Simulation summary

Task: estimate the DFT-PBEsol result for a (10-10)-oriented BaThSb2 surface in R-3m (film 9.3 angstroms in thickness) (remark: doubtful: the cells may differ in a second way, such as a distortion that only some of them made, so their differences needn't come from the stated change).
Answer: work function φ 3.27 eV

Task: estimate the DFT (r2SCAN) result for a Zn-for-In substitution (Zn_In) (next to 3 P and 1 Sb) in ordered InP0.5As0.25Sb0.25 in P3m1 (site fraction 1/16) (remark: doubtful: the moment doesn't fit the electron count, so bands are partly filled on this k-mesh).
Answer: cell spin magnetic moment 0.556 μ_B and maximum spin magnetic moment on a single atom 0.079 μ_B